Calculations on In₂Ga₂AsSbP₂ (Pm) with PBEsol yield a lowest ω_opt(Γ) (< 0 if imaginary) of 42.56 cm^-1.

Calculations on Y₂MgAl (P4/mmm) with PBEsol yield an elastic Debye temperature θ_D of 330.3 K.

With HSE06, we obtain for Ga3AlPBi3 (Pmm2) (remark: doubtful: it includes the strain energy of another functional's geometry) a ΔH_f of -0.1 eV atom⁻¹.

Calculations on Pb₃ZnSeTe₃ (Pm) with HSE06 yield a calculated minimum vertical band gap of 1.481 eV and a reciprocal of the direction-averaged inverse hole effective mass of 0.542 m0.

With PBEsol, we obtain for PbCdSnS₃ (P3m1) a ΔH_f of -0.5 eV atom⁻¹.

With PET-OMat-S (machine-learned potential), we obtain for YRu2P2 (I4/mmm) (+3.38% shear strain between [100] and [001]) (remark: without LO-TO splitting) a highest phonon wavenumber at q = 0 (without LO–TO splitting) of 407 cm^-1.

Calculations on Y₂S₂Te (Immm) with PBEsol yield a calculated electronic band gap of 1.7 eV.

With v2-sregTM, we obtain for dinickel boride (I4/mcm) (under biaxial strain of +2% in the (001) plane) a density of states within about 0.2 eV of the Fermi energy of 0.674 states/eV per atom.

With PBEsol, we obtain for RbKCa2Sb2 (P4mm) a ΔH_f of -0.8 eV atom⁻¹.

Calculations on BaHfN₂ (P4/nmm) with r²SCAN yield a ΔH_f of -1.7 eV atom⁻¹.

Calculations on magnesium metasilicate post-perovskite with HSE06+BSE yield an E_b (lowest direct exciton) of 0.616 eV, a lowest bright exciton energy of 6.483 eV and a refractive index at 589 nm including excitonic effects of 1.778. In experiments on MgSiO3 (enstatite), the refractive index is 1.65 (approximate average index).

Calculations on ZrTa3Si4Te4 (I4mm) (+2.4% biaxial strain in the (001) plane, other dimensions held) with r2SCAN+D3(BJ)-ATM+SOC yield a calculated electronic band gap of 0.0 eV.

Calculations on MgHfN2 (R-3m) (-1.5% uniaxial strain along [0001]) with HSE06 yield a calculated minimum vertical band gap of 3.159 eV.

Calculations on Mg2CdPt3Zn2 (Immm) with r²SCAN yield a lowest ω_opt(Γ) (< 0 if imaginary) of 69.30 cm^-1.

Calculations on Ca₂Na₂SeTeF₂ (P4mm) with LDA yield a ΔH_f of -2.3 eV atom⁻¹.

Calculations on Ca₂IrPt₃ (R-3m) with PET-OMat-S (machine-learned potential) yield a lowest ω_opt(Γ) (< 0 if imaginary) of 77.96 cm^-1.

Calculations on cubic perovskite potassium zinc trifluoride (under biaxial strain of +1.5% in the (001) plane) with evGW0@PBEsol yield a calculated electronic band gap of 8.3 eV.

Calculations on SrCaHgGe (I-4m2) with RPA@r2SCAN yield a mixing enthalpy with respect to Fm-3m Sr₂HgGe and Fm-3m Ca₂HgGe of 6.772 meV per atom.

With LDA, we obtain for ferrous telluride (P6₃/mmc) a density of states within about 0.4 eV of the Fermi energy of 1.173 states/eV per atom, a degree of spin polarisation around E_F of -41.50 % and a maximum atom-resolved spin moment of 2.114 Bohr magnetons. In experiments on FeTe (P4/nmm), the ordered moment is 2.3 μB (for Fe, approximate).

Calculations on RbLi2SbBr6 (R-3) with MS2 yield a reciprocal of the direction-averaged inverse hole effective mass of 3.111 m0.

With r2SCAN-L, we obtain for YPdZn₄ (R3m) a ΔH_f of -0.4 eV atom⁻¹.

With r²SCAN, we obtain for VPdGa (P-62m) a magnetic moment of 0.7 μ_B/atom.

Calculations on Hf₂TaSn (Cmcm) with r²SCAN yield a cell volume per atom of 20 Å^3/atom.

With HSE06, we obtain for MgZnSi₂As₄ (I-4) a calculated minimum vertical band gap of 1.813 eV.